DFT results

RbLi(NO3)2 (001) surface (P212121, No. 19) / r2SCAN meta-GGA / surface energy γ 0.2 J m⁻²
FeBrCl2 (310) surface (C2/c, No. 15) / r2SCAN+U+rVV10 / surface energy γ 0.1 J m⁻²
MnTe2 (Pnnm), (120) surface / r2SCAN meta-GGA / surface energy γ 0.3 J m⁻²
beryllium sulphide (10-10) surface (P63mc, No. 186) / r2SCAN meta-GGA / surface energy γ 0.8 J m⁻²
Nb3In (221) surface (Pm-3n, No. 223) / r2SCAN meta-GGA / surface energy γ 2.1 J m⁻²
TiCrAs (20-21) surface (P-62m, No. 189) / r2SCAN meta-GGA / surface energy γ 1.4 J m⁻²
LiNbO3-type nickel titanium oxide (10-14) surface / r2SCAN+U (remark: may be polar) / surface energy γ 2.1 J m⁻²
enargite-type copper selenophosphate (010) surface / r2SCAN meta-GGA / surface energy γ 0.2 J m⁻²
K3TlAt4 (P63/mmc), (21-30) surface / r2SCAN+rVV10 / surface energy γ 0.1 J m⁻²
MnGa3As4 (221) surface (P-43m, No. 215) / r2SCAN meta-GGA / surface energy γ 0.8 J m⁻²
WC-type molybdenum mononitride (10-10) surface (P-6m2, No. 187) / r2SCAN meta-GGA / surface energy γ 1.7 J m⁻²
C15 CeNi2 (111) surface, nonmagnetic calculation / r2SCAN meta-GGA / surface energy γ 1.5 J m⁻²
Rb3AgO (11-21) surface (P63/mmc, No. 194) / r2SCAN meta-GGA / surface energy γ 0.2 J m⁻²
Ta9Ir2Cu (10-11) surface (P-3c1, No. 165) / r2SCAN meta-GGA / surface energy γ 2.9 J m⁻²
Cs2PtHg (11-20) surface (P-3m1, No. 164) / r2SCAN meta-GGA / surface energy γ 0.2 J m⁻²
TaW4C5 (R3m), (01-15) surface / r2SCAN meta-GGA / surface energy γ 3.2 J m⁻²
Ni3Pd5Ag (107) surface (I4mm, No. 107) / DFT (PBEsol) / surface energy γ 1.8 J m⁻²
thallium bismuth diselenide (100) surface (Fd-3m, No. 227) / r2SCAN+rVV10 / surface energy γ 0.3 J m⁻²
K3NaAg4(NO3)4F4 (1-10) surface (P1, No. 1) / r2SCAN meta-GGA (remark: perhaps lowered by a distortion) / surface energy γ 0.3 J m⁻²
BeZnP2 (111) surface (Pca21, No. 29) / r2SCAN meta-GGA (remark: may be polar) / surface energy γ 0.8 J m⁻²
ScTi4Mn2 (11-20) surface (R-3m, No. 166) / r2SCAN meta-GGA / surface energy γ 1.7 J m⁻²
Ti12Mn12N5 (110) surface (F-43m, No. 216) / r2SCAN meta-GGA / surface energy γ 2.3 J m⁻²
BaCa2MnPHF4 (01-12) surface (R-3m, No. 166) / r2SCAN meta-GGA / surface energy γ 0.6 J m⁻²
ScFe2 (Fd-3m), (311) surface / r2SCAN meta-GGA / surface energy γ 2.0 J m⁻²